compound; symmetry; case; theory; remark; workfunction [eV]; observed
YAg2In; -; (110) film, about 10 Å thick, with Cu for the outermost Ag; HSEsol; -; 3.55; -
Ni3Co4 (0001) surface; P63/m; 7.9 Å film; r2SCAN meta-GGA; -; 4.89; -
BaZn; -; (110) film, about 11 Å thick, with La for the outermost Ba; optB88-vdW; -; 2.72; -
germanium monotelluride; R-3m; ultrathin sheet, 4 layers; r²SCAN+rVV10; -; 4.09; GeTe (R3m): work function 4.8 eV (2e+20 carriers per cm³, p-type, from Al-Al2O3-GeTe junction, tunnelling)
Mn2LaSiN (100) surface; Cmcm; 7.6 Å film; DFT (PBEsol); not the ground state; 3.62; -
GaFeGe (010) surface; Fddd; 6.4 Å film; r2SCAN meta-GGA; -; 4.15; -
TaSnS4; C2/m; sheet, 1 layer; mBEEF; doubtful; 5.87; -
WNbS3Se; -; ultrathin sheet; r²SCAN+SOC; doubtful; 6.00; -